When one NO molecule in phosphosilicate glass with one P to eight Si (modelled as Si32P4O74) (at one cell's lowest site, centred 2.77 Å from the nearest atom of the undisturbed glass, closest contact N to O 2.64 Å) is calculated with PBE0-D3(BJ) on r2SCAN+rVV10 geometries (remark: not checked against measurements; the glass is a bond-switching model; the search can miss sites where the gas takes an electron or reacts), the E(host + dissolved gas) − E(host) − E(free gas) is -0.23 eV.